Q: What does HSE06 give for La$_{5}$LiN$_{10}$OSi$_{4}$ (P1)?
A: The theoretical minimum direct band gap is 3.48 eV.

Task: estimate the r²SCAN+U result for MgO$_{12}$Ta$_{4}$V (P1) (remark: without scattering by spins).
Answer: lattice thermal conductivity along the a axis at 300 K from the Boltzmann transport equation with r2SCAN+U 8.39 W/mK, lattice thermal conductivity along the b axis at 300 K (BTE, r2SCAN+U) 9.59 W/mK, κ$_{L}$ along c at 300 K (r2SCAN+U, phonon BTE) 6.54 W/mK, lattice thermal conductivity along the most conductive direction at 300 K (BTE, r2SCAN+U) 9.71 W/mK and directionally averaged isotopically pure lattice thermal conductivity κ$_{lat}$ at 300 K from the Boltzmann transport equation with r²SCAN+U 8.16 W/mK

Task: estimate the HSE06 result for BrCd (R-3m).
Answer: net spin moment 0.00 μB per atom

Task: estimate the r²SCAN result for O$_{4}$SnTi (I4$_{1}$md) (ISPIN = 1).
Answer: V/N 11.3 Å^3/atom

Q: What does r²SCAN+rVV10 give for In2TeS5 (P1)?
A: The net spin moment is 0.00 μB per atom.

Task: estimate the r²SCAN result for FeLa$_{2}$MgO$_{6}$ (C2/m).
Answer: shear elastic modulus 71 GPa and elastic modulus (E) 185 GPa

Q: What does PBEsol give for RhV$_{8}$ (R-3)?
A: The resistivity ρ at 300 K is 20.6 μΩ·cm.

Task: estimate the r²SCAN result for C$_{2}$CrTi (R-3m).
Answer: ratio of the second-largest to the largest principal plasma energy 0.92, flat-surface absorptance averaged over the solar spectrum 48 %, luminous transmittance in daylight (10 nm film) 21 %, quasi-static Q$_{LSPR}$ (−ε$_{1}$/ε$_{2}$) at 633 nm 0.00, reflectivity at 633 nm 47 % and 633 nm reflectivity contrast between light polarizations 4 points

Task: estimate the strained cells' levels (r²SCAN, without spin-orbit coupling) result for BKMgO$_{3}$ (P2$_{1}$3).
Answer: hole deformation potential 1.8 eV

Q: What does HSE06 give for GeN$_{6}$Sr$_{7}$ (Pbcn)?
A: The theoretical VBM–CBM gap is 2.15 eV.

Task: estimate the r²SCAN result for the (31-1) facet of Hf$_{2}$Se$_{3}$ (Cc).
Answer: surface energy per unit area 0.72 J/m2

Q: What does r²SCAN give for CaMg$_{3}$Zn (P2$_{1}$/m)?
A: The formation energy is -0.12 eV atom⁻¹.

Task: estimate the HSE06 result for Ca4MnO5 (C2/m).
Answer: theoretical VBM–CBM gap 4.38 eV

Q: What does r²SCAN give for the (010) surface of Y2CdPb3 (Cmmm)?
A: The surface energy per unit area is 0.63 J/m2.

Q: What does r²SCAN with spin-orbit coupling give for OsPtSc$_{2}$ (Fm-3m)?
A: The energy gap at the r²SCAN level with spin–orbit interaction is 0.00 eV.

Q: What does r²SCAN give for Ca$_{2}$Cu$_{2}$Ga (Immm)?
A: The phonon-limited resistivity at 300 K along the most conductive direction (r2SCAN, with any spin-orbit correction) is 11.24 μΩ·cm.